Computed values

[PBEsol at r2SCAN's lattice] HfO2 (Pca21), Si on Hf's site next to a vacancy of O, charge 0, at a 3-fold site of O, C1 symmetry: mean separation of the defect's silicon atom from 2 neighbouring oxygen atoms = 1.778 Å
[r2SCAN] β-Ga2O3, Si substituting for Ga complexed with Li substituting for Ga (SiGa–LiGa), net charge 0, gallium site of coordination number 4, defect symmetry C1: mean separation of the defect's silicon atom from 2 neighbouring oxygen atoms = 1.631 Å, total spin moment m_spin = 1 μB